Relaxed structures from a DFT study of the As vacancy at the Ga core of the perfect 60° dislocation in GaAs (F-43m)

They can include metastable forms and reference structures, such as a clean host or a free molecule. Learned potentials proposed many of the starting structures, and made any amorphous part.

The defect in the dipole's cell (As287Ga288, charge -3), relaxed in r2SCAN:
575
Lattice="18.9511 -19.7375 -0.8986 22.6495 19.7375 0.508 0 0 16.0337" pbc="T T T"
As 23.112 -3.637 0.007
Ga 18.356 -2.878 -0.001
Ga 25.448 -2.755 -0.026
Ga 23.224 -6.109 0.138
As 16.115 -3.755 0.089
As 20.62 -16.854 0.214
Ga 23.003 -16.017 0.21
As 23.178 -13.549 0.239
As 25.612 -10.259 0.235
Ga 20.933 -9.427 0.223
As 20.908 -6.962 0.164
As 27.989 -6.898 0.214
Ga 16.271 -6.198 0.227
Ga 16.058 -16.047 0.267
As 16.248 -13.59 0.328
Ga 18.554 -12.737 0.267
Ga 25.545 -12.75 0.254
As 18.624 -10.277 0.269
Ga 27.959 -9.409 0.274
As 30.463 -3.565 0.339
Ga 14.053 -9.496 0.389
As 14.014 -7.069 0.393
Ga 30.362 -6.042 0.356
Ga 11.651 -3.024 0.419
As 11.142 -0.648 0.392
As 11.771 -10.313 0.512
Ga 9.476 -6.38 0.622
Ga 32.904 -2.786 0.569
As 7.163 -7.06 0.724
As 9.476 -3.994 0.748
As 40.403 -0.429 0.668
As 33.474 -0.345 0.735
Ga 35.855 0.408 0.703
As 36.398 2.842 0.838
Ga 5.17 -2.854 0.881
Ga 32.035 3.925 1.001
Ga 34.401 7.01 0.961
As 5.702 -0.435 1.078
Ga 8.13 0.331 1.073
Ga 1.173 0.446 1.052
As 8.811 2.746 1.142
As 29.803 3.058 1.134
As 32.091 6.326 1.053
Ga 27.58 7.03 1.186
As 27.526 9.466 1.238
Ga 29.812 10.264 1.156
Ga 11.353 3.454 1.265
Ga 25.473 3.705 1.32
As 11.31 6.004 1.254
As 25.322 6.169 1.312
Ga 13.653 6.921 1.33
As 13.66 9.435 1.291
Ga 22.972 10.293 1.349
Ga 25.333 13.595 1.343
As 23.223 2.864 1.447
As 18.404 6.15 1.401
Ga 20.713 6.981 1.388
As 20.669 9.445 1.375
Ga 16.005 10.269 1.357
As 23.028 12.75 1.386
As 16.072 12.753 1.372
Ga 18.426 13.559 1.408
As 25.503 16.049 1.426
As 14.451 -0.545 1.548
As 16.255 2.831 1.457
Ga 18.564 3.683 1.473
As 18.623 16.021 1.471
Ga 20.987 16.869 1.473
Ga 23.786 0.436 1.588
As 28.356 -0.543 1.721
As 21.477 -0.415 1.701
Ga 16.686 0.382 1.665
As 19.561 -3.697 2.02
Ga 21.85 -2.859 1.968
Ga 30.255 0.827 2.031
As 26.691 -3.65 2.056
Ga 14.943 -2.932 2.074
Ga 19.499 -16.02 2.224
Ga 22.022 -12.725 2.242
As 22.092 -10.259 2.23
Ga 24.425 -9.434 2.227
As 17.437 -7.006 2.229
As 24.41 -6.962 2.162
Ga 19.72 -6.154 2.157
Ga 26.744 -6.111 2.191
As 17.161 -16.882 2.257
As 19.69 -13.561 2.264
Ga 15.156 -12.737 2.348
As 29.12 -10.316 2.301
Ga 17.48 -9.455 2.278
Ga 29.098 -2.796 2.267
As 15.195 -10.299 2.377
As 31.513 -6.947 2.38
Ga 12.873 -6.272 2.414
As 12.759 -3.857 2.402
Ga 10.631 -9.535 2.539
Ga 33.877 -6.144 2.491
As 10.616 -7.133 2.6
As 34.06 -3.667 2.56
Ga 36.464 -2.874 2.597
As 36.952 -0.438 2.698
Ga 39.321 0.419 2.686
Ga 6.077 -6.213 2.753
Ga 8.464 -3.099 2.795
Ga 32.546 0.694 2.779
As 6.161 -3.778 2.858
Ga 35.409 3.771 2.864
As 35.518 6.198 2.944
As 33.125 3.066 2.969
As 9.045 -0.729 3.101
As 2.255 -0.405 3.051
Ga 4.634 0.442 3.08
As 5.185 2.87 3.11
Ga 7.638 3.625 3.14
Ga 28.736 3.897 3.142
Ga 30.977 7.097 3.082
As 30.957 9.505 3.144
As 7.75 6.117 3.164
As 28.697 6.308 3.214
Ga 10.133 6.898 3.237
As 12.661 2.703 3.306
Ga 24.178 6.99 3.323
As 24.116 9.449 3.333
Ga 12.504 10.29 3.296
Ga 26.4 10.29 3.259
As 26.43 12.734 3.322
Ga 13.143 0.231 3.426
As 26.596 2.857 3.356
Ga 14.987 3.631 3.416
Ga 22.062 3.692 3.446
As 14.875 6.116 3.358
As 21.89 6.155 3.387
Ga 17.205 6.962 3.392
As 17.18 9.438 3.368
Ga 19.508 10.265 3.379
As 19.575 12.731 3.407
Ga 21.899 13.578 3.396
Ga 24.428 16.897 3.445
As 19.78 2.854 3.494
As 22.095 16.035 3.467
As 17.945 -0.44 3.7
As 24.89 -0.441 3.715
Ga 20.228 0.408 3.667
Ga 27.155 0.427 3.658
As 23.053 -3.698 4.015
Ga 18.363 -2.876 4
Ga 25.379 -2.877 3.99
Ga 23.201 -6.158 4.149
As 16.121 -3.75 4.094
As 20.618 -16.853 4.221
Ga 23.001 -16.019 4.218
As 23.175 -13.552 4.247
As 25.607 -10.267 4.244
Ga 20.926 -9.443 4.233
As 20.888 -6.983 4.173
As 27.975 -6.922 4.23
Ga 16.277 -6.193 4.233
Ga 16.084 -16.043 4.281
As 16.256 -13.585 4.339
Ga 25.543 -12.756 4.263
Ga 18.56 -12.74 4.278
As 18.62 -10.283 4.278
Ga 27.959 -9.431 4.29
Ga 30.335 -6.028 4.348
As 30.403 -3.502 4.319
Ga 14.062 -9.487 4.397
As 14.019 -7.061 4.4
Ga 11.651 -3.023 4.427
As 11.138 -0.648 4.397
As 11.779 -10.299 4.521
Ga 32.906 -2.761 4.549
Ga 9.476 -6.377 4.632
As 7.163 -7.055 4.735
As 40.409 -0.426 4.683
Ga 35.886 0.427 4.716
As 9.476 -3.993 4.756
As 33.489 -0.326 4.761
As 36.426 2.859 4.85
Ga 5.17 -2.855 4.888
Ga 32.11 3.946 5.01
Ga 34.423 7.028 4.971
As 5.696 -0.435 5.087
Ga 8.125 0.329 5.082
Ga 1.176 0.448 5.064
As 29.867 3.111 5.15
As 32.112 6.343 5.067
As 8.808 2.744 5.15
Ga 27.551 7.07 5.235
Ga 29.81 10.27 5.171
Ga 11.351 3.452 5.273
As 11.308 6.001 5.263
As 25.311 6.162 5.327
Ga 13.653 6.909 5.348
As 13.665 9.421 5.317
As 27.516 9.494 5.259
Ga 22.974 10.291 5.337
Ga 25.335 13.59 5.343
Ga 25.462 3.696 5.364
As 18.405 6.146 5.402
Ga 20.714 6.978 5.386
As 20.671 9.443 5.376
Ga 16.009 10.258 5.373
As 16.081 12.741 5.395
As 23.029 12.749 5.383
Ga 18.433 13.554 5.421
As 25.504 16.046 5.43
As 14.456 -0.547 5.544
As 16.252 2.828 5.457
As 23.211 2.849 5.472
Ga 18.559 3.678 5.473
As 18.636 16.018 5.492
Ga 20.996 16.872 5.487
As 21.402 -0.439 5.734
Ga 16.693 0.38 5.652
Ga 23.678 0.409 5.683
As 28.268 -0.358 5.868
As 19.542 -3.712 6.031
Ga 21.826 -2.879 5.988
As 26.634 -3.649 6.08
Ga 14.946 -2.932 6.081
Ga 30.255 0.915 6.097
Ga 19.506 -16.021 6.237
As 22.091 -10.262 6.242
Ga 24.425 -9.44 6.239
As 17.429 -7.012 6.239
As 24.402 -6.967 6.177
Ga 19.71 -6.166 6.17
Ga 26.736 -6.122 6.206
Ga 28.986 -2.754 6.205
As 17.171 -16.882 6.275
As 19.693 -13.561 6.276
Ga 22.025 -12.727 6.254
As 29.119 -10.318 6.317
Ga 17.478 -9.459 6.288
Ga 15.161 -12.736 6.359
As 15.194 -10.299 6.387
As 31.491 -6.905 6.383
Ga 12.875 -6.271 6.423
As 12.76 -3.856 6.409
Ga 10.633 -9.532 6.55
Ga 33.868 -6.13 6.492
As 10.617 -7.13 6.609
As 34.032 -3.649 6.56
Ga 36.455 -2.868 6.602
As 36.951 -0.433 6.717
Ga 39.324 0.42 6.699
Ga 6.078 -6.209 6.764
Ga 8.466 -3.098 6.804
Ga 32.553 0.719 6.805
As 6.163 -3.775 6.867
Ga 35.431 3.776 6.88
As 33.144 3.08 6.993
As 35.522 6.202 6.956
As 9.049 -0.728 7.109
As 2.251 -0.405 7.066
Ga 4.631 0.442 7.091
As 5.182 2.87 7.12
Ga 30.982 7.097 7.1
Ga 7.637 3.625 7.15
Ga 28.742 3.893 7.186
As 7.749 6.117 7.175
As 28.699 6.308 7.225
Ga 10.134 6.894 7.249
As 30.959 9.506 7.154
As 12.664 2.701 7.313
Ga 24.149 7.021 7.317
As 24.105 9.472 7.33
Ga 12.496 10.31 7.301
Ga 26.39 10.312 7.278
As 26.427 12.749 7.334
Ga 13.154 0.23 7.43
As 26.576 2.903 7.409
Ga 14.991 3.624 7.425
As 14.881 6.107 7.368
As 21.875 6.158 7.391
Ga 17.21 6.956 7.4
As 17.187 9.432 7.379
Ga 19.514 10.262 7.385
As 19.581 12.728 7.418
Ga 21.904 13.579 7.4
As 19.756 2.855 7.499
Ga 22.034 3.695 7.46
As 22.1 16.036 7.478
Ga 24.433 16.896 7.453
As 17.899 -0.452 7.708
Ga 20.161 0.406 7.686
As 24.837 -0.425 7.77
Ga 27.072 0.492 7.88
As 23.036 -3.698 8.034
Ga 18.355 -2.883 8.015
Ga 25.35 -2.857 8.039
As 16.114 -3.757 8.105
As 20.614 -16.855 8.238
Ga 22.999 -16.02 8.231
Ga 20.924 -9.446 8.245
As 20.883 -6.986 8.185
As 27.967 -6.908 8.245
Ga 16.273 -6.198 8.245
Ga 23.195 -6.159 8.167
Ga 16.085 -16.045 8.295
As 23.175 -13.552 8.259
Ga 25.544 -12.755 8.275
Ga 18.558 -12.742 8.289
As 18.618 -10.285 8.289
As 25.606 -10.264 8.257
Ga 27.958 -9.424 8.302
Ga 30.309 -5.965 8.347
As 30.334 -3.401 8.306
As 16.255 -13.587 8.351
Ga 14.059 -9.49 8.407
As 14.015 -7.065 8.411
Ga 11.653 -3.023 8.436
As 11.146 -0.647 8.401
As 11.777 -10.303 8.532
Ga 32.875 -2.741 8.55
Ga 9.478 -6.377 8.642
As 7.165 -7.054 8.744
As 40.389 -0.426 8.706
Ga 35.869 0.427 8.734
As 9.478 -3.992 8.765
As 33.469 -0.322 8.78
Ga 5.173 -2.852 8.897
As 36.428 2.855 8.867
Ga 32.091 3.935 9.035
Ga 34.416 7.023 8.984
As 5.703 -0.433 9.095
Ga 8.132 0.331 9.09
Ga 1.165 0.446 9.079
As 32.107 6.335 9.083
As 8.811 2.747 9.159
As 29.848 3.123 9.191
Ga 27.545 7.076 9.245
Ga 29.812 10.271 9.183
Ga 11.356 3.452 9.282
As 11.311 6.002 9.274
As 25.277 6.239 9.32
As 13.666 9.431 9.316
As 27.515 9.501 9.265
Ga 22.967 10.305 9.342
Ga 25.404 3.803 9.361
As 18.403 6.145 9.414
Ga 13.656 6.915 9.351
Ga 20.71 6.979 9.397
As 20.671 9.444 9.385
Ga 16.011 10.266 9.377
As 16.077 12.752 9.397
As 23.029 12.758 9.391
Ga 18.432 13.559 9.426
Ga 25.336 13.597 9.357
As 25.507 16.05 9.441
As 16.249 2.825 9.47
As 23.184 2.871 9.474
Ga 18.553 3.678 9.488
As 18.627 16.024 9.499
Ga 20.991 16.87 9.495
As 14.449 -0.55 9.56
As 21.337 -0.436 9.734
Ga 16.684 0.377 9.674
Ga 23.591 0.424 9.702
As 19.54 -3.713 10.046
Ga 21.822 -2.868 10.014
As 26.629 -3.622 10.101
Ga 14.943 -2.935 10.093
As 28.155 -0.274 10.09
As 24.401 -6.957 10.192
Ga 19.708 -6.167 10.184
Ga 26.733 -6.098 10.223
As 17.153 -16.885 10.296
Ga 19.495 -16.023 10.252
As 19.689 -13.563 10.288
Ga 22.022 -12.725 10.265
As 22.091 -10.259 10.253
As 29.121 -10.307 10.326
Ga 17.474 -9.463 10.3
Ga 24.425 -9.431 10.251
As 17.427 -7.016 10.251
Ga 28.962 -2.674 10.261
Ga 30.167 0.969 10.28
Ga 15.15 -12.743 10.37
As 15.189 -10.305 10.398
As 31.488 -6.883 10.369
Ga 12.873 -6.273 10.434
As 12.758 -3.858 10.42
Ga 33.864 -6.114 10.494
Ga 10.632 -9.536 10.561
As 10.617 -7.133 10.62
As 34.02 -3.634 10.56
Ga 36.437 -2.861 10.606
Ga 39.285 0.418 10.723
Ga 6.079 -6.205 10.772
Ga 8.468 -3.095 10.812
As 36.89 -0.424 10.759
Ga 32.497 0.7 10.823
As 6.164 -3.771 10.875
Ga 35.411 3.765 10.893
As 33.133 3.052 11.003
As 35.513 6.191 10.966
As 9.052 -0.727 11.117
As 2.259 -0.407 11.07
Ga 4.638 0.442 11.098
As 5.187 2.872 11.13
Ga 30.97 7.096 11.115
Ga 7.641 3.628 11.159
As 7.752 6.121 11.185
As 28.688 6.326 11.235
As 30.961 9.505 11.165
As 12.665 2.702 11.324
As 26.516 3.041 11.348
Ga 28.755 3.914 11.269
Ga 10.136 6.902 11.258
Ga 24.131 7.068 11.325
As 24.098 9.505 11.339
Ga 12.496 10.328 11.294
Ga 26.395 10.312 11.29
As 26.43 12.751 11.344
Ga 13.151 0.231 11.444
Ga 14.992 3.627 11.436
As 14.881 6.112 11.375
As 21.872 6.166 11.403
Ga 17.211 6.959 11.41
As 17.186 9.436 11.385
Ga 19.514 10.264 11.393
As 19.58 12.729 11.423
Ga 21.904 13.572 11.412
As 19.753 2.859 11.514
Ga 22.031 3.702 11.478
As 22.1 16.03 11.485
Ga 24.432 16.895 11.462
As 17.902 -0.45 11.73
As 24.739 -0.392 11.732
Ga 20.164 0.412 11.716
Ga 18.352 -2.884 12.029
As 16.111 -3.762 12.116
As 23.062 -3.674 12.051
Ga 25.378 -2.79 12.071
Ga 26.877 0.704 12.083
As 20.621 -16.854 12.243
Ga 23.003 -16.016 12.238
As 20.891 -6.979 12.196
Ga 23.202 -6.134 12.185
Ga 16.051 -16.054 12.315
As 23.179 -13.547 12.267
Ga 18.55 -12.744 12.3
Ga 25.546 -12.746 12.284
As 18.617 -10.286 12.299
As 25.611 -10.254 12.265
Ga 20.925 -9.439 12.255
Ga 27.959 -9.406 12.311
As 27.978 -6.888 12.251
Ga 16.266 -6.207 12.255
Ga 30.319 -5.954 12.343
As 30.361 -3.421 12.321
As 16.243 -13.596 12.362
Ga 14.041 -9.512 12.417
As 14.008 -7.081 12.42
Ga 11.653 -3.021 12.446
As 11.144 -0.645 12.416
As 11.758 -10.341 12.539
Ga 32.844 -2.729 12.547
Ga 9.479 -6.373 12.65
As 40.406 -0.433 12.698
As 7.166 -7.046 12.752
As 9.478 -3.989 12.774
Ga 35.752 0.423 12.781
Ga 5.172 -2.853 12.906
As 33.308 -0.298 12.868
As 36.383 2.842 12.891
Ga 31.943 3.815 13.014
Ga 34.373 6.973 12.991
As 5.704 -0.434 13.103
Ga 8.132 0.331 13.098
Ga 1.175 0.446 13.079
As 29.813 2.701 13.073
As 32.068 6.243 13.08
As 8.813 2.746 13.167
Ga 29.813 10.281 13.188
Ga 11.356 3.453 13.291
Ga 25.389 3.901 13.326
As 11.312 6.004 13.28
As 25.269 6.311 13.325
Ga 27.562 7.086 13.261
As 13.664 9.437 13.313
As 27.521 9.51 13.282
As 18.406 6.149 13.426
Ga 13.655 6.92 13.355
Ga 20.713 6.985 13.41
As 20.67 9.448 13.398
Ga 16.008 10.27 13.381
Ga 22.971 10.295 13.371
As 16.073 12.755 13.398
As 23.029 12.751 13.409
Ga 18.429 13.558 13.431
Ga 25.335 13.595 13.367
As 16.252 2.829 13.483
As 23.205 2.872 13.477
Ga 18.559 3.68 13.503
As 18.623 16.02 13.497
As 25.506 16.048 13.45
Ga 20.988 16.865 13.499
As 14.451 -0.547 13.574
Ga 16.685 0.381 13.69
Ga 23.629 0.406 13.75
As 21.357 -0.422 13.769
Ga 21.83 -2.857 14.021
As 19.547 -3.709 14.055
As 26.801 -3.476 14.087
Ga 14.942 -2.934 14.101
As 24.451 -6.908 14.194
Ga 19.707 -6.164 14.19
Ga 26.788 -5.982 14.218
As 17.165 -16.885 14.293
Ga 19.503 -16.017 14.254
As 19.697 -13.555 14.293
Ga 22.031 -12.711 14.271
As 29.123 -10.31 14.328
As 22.108 -10.24 14.259
Ga 17.464 -9.472 14.306
Ga 24.445 -9.395 14.258
As 17.425 -7.021 14.258
Ga 15.118 -12.77 14.376
As 15.177 -10.325 14.404
As 31.494 -6.901 14.368
Ga 12.871 -6.275 14.44
As 12.758 -3.859 14.428
Ga 29.273 -2.464 14.369
Ga 33.864 -6.115 14.498
Ga 10.629 -9.54 14.562
As 10.616 -7.137 14.625
As 34.018 -3.638 14.555
Ga 36.435 -2.871 14.608
Ga 27.222 0.752 14.596
As 36.936 -0.437 14.719
Ga 39.31 0.416 14.705
Ga 6.078 -6.206 14.782
Ga 8.466 -3.096 14.821
As 6.163 -3.773 14.885
Ga 32.097 0.591 14.944
Ga 35.293 3.697 14.905
Ga 29.537 -0.005 14.977
As 32.984 2.951 15.009
Ga 28.79 3.772 15.044
As 35.473 6.142 14.974
As 9.05 -0.727 15.126
As 2.257 -0.407 15.077
Ga 4.637 0.441 15.105
As 5.188 2.87 15.136
Ga 30.97 7.087 15.091
Ga 7.641 3.627 15.166
As 7.753 6.12 15.191
As 28.725 6.226 15.203
As 30.959 9.496 15.164
As 12.664 2.703 15.334
As 26.528 3.03 15.258
Ga 10.136 6.902 15.263
Ga 12.5 10.324 15.297
Ga 26.395 10.313 15.301
Ga 14.991 3.63 15.445
As 14.879 6.116 15.382
As 21.877 6.168 15.419
Ga 17.209 6.963 15.418
Ga 24.152 7.031 15.372
As 17.182 9.439 15.393
As 24.107 9.48 15.372
Ga 19.511 10.265 15.406
As 19.576 12.731 15.432
As 26.428 12.75 15.357
Ga 21.901 13.573 15.424
Ga 13.148 0.231 15.455
As 19.771 2.861 15.529
Ga 22.052 3.707 15.464
As 22.097 16.03 15.493
Ga 24.429 16.895 15.47
As 17.91 -0.444 15.746
As 25.118 -0.299 15.658
Ga 20.176 0.411 15.734
